Computed values

[r²SCAN with HSE06 band edges] chalcopyrite CuAlSe2 [I-42d], Al on Se's site, in the growth that favours it most: defect formation enthalpy with the Fermi energy at midgap = 4.32 eV
[hybrid DFT (HSE06)] β-silicon nitride [#176], O–O defect pair (O_N–O_N) (remark: the host may rearrange around O_N–O_N(-2); the host may rearrange around O_N(-1)): binding energy E_b for O_N[-] + O_N[-] ⇌ (O_N–O_N)[2-] (energy released on pairing) = 0.60 eV
[DFT (r2SCAN)] (10-10)-oriented LaSiBO5 surface [#144], top layer O (out of LaSiO), then O, LaSi and O and, on the other side, top layer O, then O, LaSi (out of LaSiO) and O: average surface energy = 1.07 J/m², height of occupied surface states above the valence-band maximum (VBM) = 0.70 eV, onset of empty surface states below the bulk CB edge = 0.33 eV, half the trace of the mean surface stress tensor (tensile positive) = 1.9 N/m
[r²SCAN+U] Ca2MnO4 [I41/acd]: closest Mn–O contact distance = 1.86 Å, closest Ca–O contact distance = 2.30 Å
[hybrid DFT (HSE06)] Cu2CdSn0.083Ge0.917Se4 [#121], chemically disordered alloy: computed E_g = 0.8 eV
[hybrid DFT (HSE06)] monoclinic zirconium dioxide, F–vacancy pair moving on the O sublattice, singly positive: E_mig within the (1 0 0) plane = 2.69 eV, energy of the highest saddle point for an impurity jump = 2.16 eV
[r²SCAN with HSE06 band edges] CuAu-ordered InGaP2 [#115], antisite P on the In sublattice (P_In): PL band width W(300 K) for hole capture by the +1 state = 0.31 eV
[r²SCAN+rVV10 with HSE06 band edges] chalcopyrite cadmium tin arsenide, vacant As site (Va_As) (remark: further charges may be stable): number of unpaired electrons (q = 0) = 1